Simulation summary

With r2SCAN, we obtain for the Σ3 (55-1)/(117)[1-10] asymmetric tilt grain boundary in fcc Cu (pulled along its normal at 0 K with the lateral lattice held, 53-site bicrystal 2.5 Å across at its narrowest with boundaries 13 Å apart) (remark: not checked against measurements; the boundary rearranged before its highest stress) a change in the ideal tensile strength from the weaker perfect grain's (that being pulled the same way in its smallest cell) of -32.5 %.